Simulation summary

According to r2SCAN, YScZn2Ga2 (P-3m1) has a density of 5.989 g/cm^3, a nearest-neighbor distance averaged over all atoms of 2.660 Å, an a of 4.299 Å, a c of 6.999 Å and an average Zn-site bond length (3 nearest neighbors) of 2.484 Å.
At the r²SCAN+D3(BJ) level, triclinic Hg3As2I2 (P-1) shows a density of 7.633 g/cm^3, a nearest-neighbor distance averaged over all atoms of 2.671 Å, an a of 3.993 Å, a length of lattice vector b of 6.747 Å, a c of 8.639 Å and an average As-site bond length (5 nearest neighbors) of 2.794 Å.
According to r2SCAN, cubic Ba2HfTaO6 (Fm-3m) has a density of 8.585 g/cm^3, a nearest-neighbor distance averaged over all atoms of 2.216 Å, an a of 8.266 Å and an average Hf-site bond length (6 nearest neighbors) of 2.102 Å.
At the PBEsol level, monoclinic TiMn7Ge4 (C2/m) shows a density of 8.062 g/cm^3, a nearest-neighbor distance averaged over all atoms of 2.392 Å, an a of 4.929 Å, a length of lattice vector b of 12.79 Å, a c of 4.929 Å and a cell angle beta (conventional cell) of 106.5 °.
At the r2SCAN level, hexagonal TaW2VP4 (P-6m2) shows a density of 10.37 g/cm^3, a nearest-neighbor distance averaged over all atoms of 2.439 Å, an a of 3.232 Å, a c of 12.80 Å and an average V-site bond length (6 nearest neighbors) of 2.397 Å.
At the r2SCAN level, Hg2SeTe (Pmn21) shows a density of 7.784 g/cm^3, a nearest-neighbor distance averaged over all atoms of 2.718 Å, an a of 4.514 Å, a length of lattice vector b of 9.031 Å, a c of 6.361 Å and an average Hg-site bond length (4 nearest neighbors) of 2.764 Å.
At the r2SCAN level, tetragonal LaZn4 (I4/mmm) shows a density of 7.025 g/cm^3, a nearest-neighbor distance averaged over all atoms of 2.578 Å, an a of 6.251 Å, a c of 4.845 Å and an average Zn-site bond length (9 nearest neighbors) of 2.877 Å.
Experimentally, unstrained WN2 (hexagonal) has a density of 7700 kg/m³, or 7.7 g/cm³. At the r2SCAN level, cubic WN2 (Fd-3m) ((001) plane strained biaxially by +1.2%) shows a density of 4.511 g/cm^3, a nearest-neighbor distance averaged over all atoms of 1.850 Å, a shortest W–neighbor distance in the first coordination shell of 1.850 Å, a longest W–neighbour distance in the first coordination sphere of 1.850 Å and a lattice strain perpendicular to the (001) planes of -1.766 %.
According to r²SCAN+D3(BJ), LiSeO3F (C2/m) has a density of 3.153 g/cm^3, a nearest-neighbor distance averaged over all atoms of 1.676 Å, an a of 8.930 Å, a length of lattice vector b of 7.655 Å, a c of 4.719 Å and a cell angle beta (conventional cell) of 93.16 °.
According to r2SCAN, tetragonal Fr3YF6 (I4/m) has a density of 5.836 g/cm^3, a nearest-neighbor distance averaged over all atoms of 2.441 Å, an a of 6.951 Å, a c of 10.27 Å and an average Y-site bond length (6 nearest neighbors) of 2.177 Å.
According to r2SCAN, cubic VRhSn (F-43m) has a density of 8.320 g/cm^3, a nearest-neighbor distance averaged over all atoms of 2.604 Å, an a of 6.015 Å and an average V-site bond length (4 nearest neighbors) of 2.604 Å.
At the r2SCAN level, orthorhombic WMoAl2 (Cmmm) shows a density of 9.097 g/cm^3, a nearest-neighbor distance averaged over all atoms of 2.701 Å, an a of 5.405 Å, a length of lattice vector b of 8.348 Å, a c of 2.701 Å and an average Al-site bond length (12 nearest neighbors) of 2.787 Å.
At the r2SCAN level, Sc2AgGa (P4/mmm) shows a density of 5.720 g/cm^3, a nearest-neighbor distance averaged over all atoms of 2.933 Å, an a of 4.797 Å, a c of 3.375 Å and an average Ag-site bond length (8 nearest neighbors) of 2.933 Å.
At the HSE06 level, orthorhombic Si3GeO8 (Pmmm) shows a density of 4.850 g/cm^3, a nearest-neighbor distance averaged over all atoms of 1.777 Å, an a of 2.712 Å, a length of lattice vector b of 5.982 Å, a c of 6.012 Å and an average Si-site bond length (6 nearest neighbors) of 1.789 Å.
In the lab, VB (Cmcm) shows a density of 5.62 g/cm³ (X-ray density). At the r2SCAN level, orthorhombic VB (Pnma) shows a density of 5.700 g/cm^3, a nearest-neighbor distance averaged over all atoms of 2.006 Å, an a of 5.647 Å, a length of lattice vector b of 2.967 Å, a c of 4.295 Å and an average V-site bond length (7 nearest neighbors) of 2.246 Å.
At the r2SCAN level, Hf3NbAl2C2 (P3m1) shows a density of 9.182 g/cm^3, a nearest-neighbor distance averaged over all atoms of 2.414 Å, an a of 3.213 Å, a c of 14.29 Å and an average Nb-site bond length (3 nearest neighbors) of 2.222 Å.
According to r2SCAN, Cu2Al (Cmc21) has a density of 6.670 g/cm^3, a nearest-neighbor distance averaged over all atoms of 2.524 Å, an a of 2.666 Å, a length of lattice vector b of 8.394 Å, a c of 6.856 Å and a first-shell ⟨d⟩ at the Cu site of 2.586 Å.
At the r2SCAN level, tetragonal Sr2CuAuO4 (P4/mmm) shows a density of 6.879 g/cm^3, a nearest-neighbor distance averaged over all atoms of 2.095 Å, an a of 3.693 Å, a c of 8.845 Å and an average Sr-site bond length (8 nearest neighbors) of 2.652 Å.
At the r2SCAN level, tetragonal AlGa2PBi2 (I-4m2) shows a density of 6.139 g/cm^3, a nearest-neighbor distance averaged over all atoms of 2.588 Å, an a of 4.265 Å, a c of 18.30 Å and an average Bi-site bond length (4 nearest neighbors) of 2.701 Å.
Measurements on CrN (fcc, Fm-3m) find a density of 6.12 g/cm³. At the r2SCAN level, hexagonal CrN (P-62m) shows a density of 6.127 g/cm^3, a nearest-neighbor distance averaged over all atoms of 1.891 Å, an a of 4.841 Å, a c of 2.645 Å and a first-shell ⟨d⟩ at the Cr site of 1.976 Å.
At the r2SCAN level, Sc2NbPt6Ni3 (C2/m) shows a density of 14.46 g/cm^3, a nearest-neighbor distance averaged over all atoms of 2.708 Å, an a of 9.460 Å, a length of lattice vector b of 5.523 Å, a c of 6.722 Å and a cell angle beta (conventional cell) of 90.85 °.
At the r2SCAN level, rhombohedral MnFe2Zn4 (R-3m) shows a density of 7.673 g/cm^3, a nearest-neighbor distance averaged over all atoms of 2.526 Å, an a of 4.147 Å and an average Fe-site bond length (14 nearest neighbors) of 2.732 Å.
As measured, SrNb2O6 (monoclinic, P21/c) has a density of 5.11 g/cm³ (298 K). At the r2SCAN level, trigonal SrNb2O6 (P-31m) shows a density of 4.727 g/cm^3, a nearest-neighbor distance averaged over all atoms of 2.051 Å, an a of 5.317 Å, a c of 5.301 Å and an average bond length from Nb to its 6 closest atoms of 1.988 Å.
Experiment gives CdS (F-43m) a density of 4.82 g/cm³ (cubic) and a = 5.832 Å (cubic, 300 K). At the r2SCAN level, cubic CdS (F-43m) shows a density of 4.725 g/cm^3, a nearest-neighbor distance averaged over all atoms of 2.545 Å, an a of 5.878 Å and an average Cd-site bond length (4 nearest neighbors) of 2.545 Å.